First-principles data

compound & space group & system & method & remark & result \\
\hline
Ho$_{2}$In & P6$_{3}$/mmc & (11$\bar{2}$0) slab & r²SCAN & - & E$_{vac}$ − E$_{F}$ 3.4 eV \\
Ba15Cu8MnO24 & P1 & - & r2SCAN+U & - & bulk modulus K 85 GPa \\
Sr16FeSc7W8O48 & P-1 & - & r2SCAN+U & - & cell volume per atom 13 Å3/atom \\
ErPdTl & P$\bar{6}$2m & H interstitial (H$_{i}$) & r²SCAN & 4f moments left out & H–host binding energy for a single guest atom 0.35 eV; relaxation volume of one H interstitial 3.1 Å3; change in total cell magnetisation on addition of one hydrogen atom 0.00 μB \\
Bi$_{3}$CuNb$_{12}$O$_{36}$ & P1 & - & HSE & - & computed E$_{g}$ 1.3 eV \\
Sr$_{3}$PbO$_{4}$ & Pm$\bar{3}$m & (110) slab & r²SCAN & - & surface energy γ 0.7 J/m^2 \\
Hg7AuIn32Se24 & P1 & (10-1) surface & r2SCAN+rVV10 & perhaps lowered by a distortion & surface energy γ 0.5 J/m^2 \\
Ba$_{3}$PbTa$_{2}$O$_{9}$ & P$\bar{3}$m1 & - & r²SCAN & - & cell volume per atom 16 Å3/atom \\
Ba5Nb3O12F & P63/m & - & HSE & - & computed direct band gap 6.14 eV \\
Zr$_{3}$In$_{2}$Al & P4/mmm & - & r2SCAN+rVV10 & - & formation energy -0.5 eV per atom \\
ZnGaPS & R3m & - & r²SCAN & - & ρ 4.11 g/cc; energy above the convex hull of competing phases 25 meV atom⁻¹; cohesive energy (E$_{coh}$) 3.38 eV per atom \\
Sr$_{2}$Al$_{6}$O$_{11}$ & Pnnm & - & r2SCAN (on a learned potential's structures, which DFT didn't relax again where its forces were small, with any size correction from that potential's own relaxations) & here with no correction for the supercell's size & E$_{m}$ (Cu_i, lowest-barrier path) 1.766 eV \\
Lu$_{4}$InN$_{3}$ & P6$_{3}$/mmc & (10$\bar{1}$0) slab & r²SCAN & - & E$_{vac}$ − E$_{F}$ 3.0 eV \\
La$_{7}$Ti$_{8}$RuSb$_{8}$O$_{48}$ & P312 & - & r2SCANh & - & computed E$_{g}$ 2.3 eV \\
Sc$_{5}$Si$_{4}$ & Cmce & - & r²SCAN & - & ρ 3.22 g/cc; energy above the convex hull of competing phases 45 meV atom⁻¹; cohesive energy (E$_{coh}$) 5.11 eV per atom; density of states at the Fermi level 0.41 per eV per atom \\
CaCuSb & P6$_{3}$/mmc & - & the study of doping limits (r2SCAN, against HSE06's band edges) & - & n-type pinning energy below the CBM 0.471 eV; Fermi-level limit for hole doping, measured upward from the top of the valence band -1.59 eV \\